We ran HSE06 on LiBiSSe in R3m, rhombohedral and found that its calculated minimum direct band gap is 1.833 eV.
When Mg3AlGaSe6 in R3m, rhombohedral (-1.5% [1-100] uniaxial strain) is calculated with HISS+SOC, the calculated minimum direct band gap is 0.681 eV.
We ran HSE06 on In2Al2PAs3 in R3m, rhombohedral and found that its calculated minimum direct band gap is 1.495 eV.
We ran HSE06 on MgZn3S3Te in P3m1, trigonal and found that its calculated minimum direct band gap is 1.052 eV.
When Zr2Pt2GeSn in R3m is calculated with MN15, the calculated minimum direct band gap is 2.960 eV.
When HfTi3Si2C6 in P3m1, trigonal (-1.5% biaxial strain parallel to (0001)) is calculated with HSE06, the calculated minimum direct band gap is 1.367 eV.
We ran evGW0@r2SCAN on ScAlN2 in P3m1 (at 10 GPa) and found that its calculated minimum direct band gap is 3.348 eV.
We ran DD-PBE0 on BaCaAsF in P4/nmm and found that its calculated minimum direct band gap is 2.817 eV.